{"formula": "quartz (silicon dioxide)", "sg": "P3₂21, trigonal", "case": "Ga on the Si site (GaSi), charge -1", "xc": "r²SCAN", "remark": "such values missed their lab check; the frozen core may make Si's shifts 10 to 20% too large", "Si 2p ΔBE (initial state, defective minus perfect crystal, 4-atom average at 3.1 Å from the defect center) [eV]": -1.31}
{"formula": "c-silicon", "case": "Au–Sn defect pair (AuSi–SnSi), charge -1", "xc": "r²SCAN", "remark": "such values missed their lab check; one k-point can split like atoms by about 0.3 eV; the frozen core may make Si's shifts 10 to 20% too large", "Si 2p ΔBE (initial state, defective minus perfect crystal, 2-atom average at 2.8 Å from the defect center) [eV]": -0.68, "initial-state chemical shift of the silicon 2p binding energy for one atom 2.9 Å from the centre of the defect, referenced to the perfect lattice [eV]": -0.88, "Si 2p ΔBE (initial state, defective minus perfect crystal, 2-atom average at 3.2 Å from the defect center) [eV]": -0.21, "initial-state chemical shift of the silicon 2p binding energy for one atom 3.3 Å from the centre of the defect, referenced to the perfect lattice [eV]": -0.30, "Si 2p ΔBE (initial state, defective minus perfect crystal, 3-atom average at 4.0 Å from the defect center) [eV]": -0.43, "Si 2p BE(defective) − BE(pristine), initial state only, 2-atom mean for the lower-valued of 2 kinds of site at 4.1 Å from the defect centre [eV]": -0.42}
{"formula": "beta-silicon nitride", "case": "C–Ge defect pair (CN–GeSi), charge -1, on the N site with 3 Si at 1.73 to 1.74 Å", "xc": "r²SCAN", "remark": "such values missed their lab check; the frozen core may make Si's shifts 10 to 20% too large", "initial-state chemical shift of the silicon 2p binding energy for one atom 2.2 Å from the centre of the defect, referenced to the perfect lattice [eV]": -1.40, "initial-state chemical shift of the silicon 2p binding energy for one atom 2.3 Å from the centre of the defect, referenced to the perfect lattice [eV]": -1.38, "initial-state chemical shift of the silicon 2p binding energy for one atom 3.2 Å from the centre of the defect, referenced to the perfect lattice [eV]": -0.53, "initial-state chemical shift of the silicon 2p binding energy for one atom 3.3 Å from the centre of the defect, referenced to the perfect lattice [eV]": -0.40, "initial-state chemical shift of the silicon 2p binding energy for one atom 3.8 Å from the centre of the defect, referenced to the perfect lattice [eV]": -0.54}
{"formula": "4H-silicon carbide", "sg": "P6₃mc, hexagonal", "case": "Cl–H defect pair (Cl_C–Hᵢ), 4H polytype, charge +2, on the C site with 4 Si at 1.89 Å", "xc": "r²SCAN", "remark": "such values missed their lab check; the frozen core may make Si's shifts 10 to 20% too large", "initial-state chemical shift of the silicon 2p binding energy for one atom 0.5 Å from the centre of the defect, referenced to the perfect lattice [eV]": 0.50, "Si 2p ΔBE (initial state, defective minus perfect crystal, 2-atom average at 3.0 Å from the defect center) [eV]": 0.60, "initial-state chemical shift of the silicon 2p binding energy for one atom 3.1 Å from the centre of the defect, referenced to the perfect lattice [eV]": 0.61, "Si 2p ΔBE (initial state, defective minus perfect crystal, 2-atom average at 3.4 Å from the defect center) [eV]": 1.64, "initial-state chemical shift of the silicon 2p binding energy for one atom 3.5 Å from the centre of the defect, referenced to the perfect lattice [eV]": 1.68, "initial-state chemical shift of the silicon 2p binding energy for one atom 4.3 Å from the centre of the defect, referenced to the perfect lattice [eV]": 0.47}